First-principles data

Within HSE06, neutral Si(Ge) in tetragonal GeSi2N4 (space group I-42d, no. 122) (periodic cell with 28 atoms) is found to have a theoretical widest DOS gap near the Fermi level EF of 4.649 eV and a theoretical energy separation between the highest filled and lowest empty states of 4.649 eV.